Computed values

Task: estimate the optB88-vdW result for gold on the platinum site (Au_Pt) in cubic Hf6PtSn (space group Pm-3) (1 in 4) (remark: doubtful: it includes the strain energy of another functional's geometry).
Answer: substitution energy 0.9 eV